Simulation summary

Task: estimate the r²SCAN result for Cu on Nb's site in amorphous NbN (mean over sites) (remark: not checked against measurements; a learned potential made the glass; some hops differ from the host atom's; only 2 sites gave a value; sites were chosen for an easy hop of the host's atom).
Answer: binding energy to a neighbouring Nb vacancy (positive if they attract) 0.13 eV